Within DFT-PBEsol, Ga3InO16V4 in C2, no. 5 is found to have a mixing enthalpy with respect to P2/c InVO4 and P2/c GaVO4 of 11.55 meV atom⁻¹.